DFT results

| formula | space group | functional | result |
|---|---|---|---|
| Li2BaIr | Cmcm | r²SCAN, from the Fermi surface | mean plasma energy ħω_p from r²SCAN 3.49 eV |
| NaTlGa2Te3 | C2/m | r²SCAN+rVV10 | theoretical density 5.73 g/cm³; energy above the convex hull of competing phases 16 meV/atom; cohesive energy per atom 2.99 eV per atom |